Simulation summary

crystal & system & theory & remark & Ir-O distance in the transition state (breaking bond) [Å] & magnitude of the transition state's imaginary frequency (rigid slab) [cm-1] & net Bader charge on the adsorbate in the transition state [e] \\
\hline
reaction Ir(CH3C(O)CHC(CH2)O)(acac)* → Ir(acac)* + CH3C(O)CHC(CH2)O* on Si-terminated IrSi(011) (axes b < a < c) & acac: acetylacetonate & rev-vdW-DF2 & the barrier may be far too high, as the path may not begin at the reactant's lowest pose & 2.89 & 86 & -2.59 \\